Calculated properties

Rb3NaF4 (space group I4/mmm) / r2SCAN shifted to the HSE06 gap / refractive index at long wavelengths: 1.42 / electronic permittivity: 2.01 / refractive index at 589 nm: 1.42 / birefringence at long wavelengths: 0.005 / birefringence at 589 nm: 0.005 / Abbe number: 91
KTl$_{3}$Co$_{2}$Cl$_{8}$ (space group P-3m1, no. 164) / r2SCAN+U+rVV10 shifted to the HSE06 gap / onset of direct absorption at 1 per μm: 4.55 eV / calculated onset above band gap: 0.07 eV / onset of direct absorption at 10 per μm: 4.89 eV / direct absorption at 589 nm: 0.00 per μm / efficiency of an ideal solar cell 0.5 μm thick by direct absorption: 0.0 %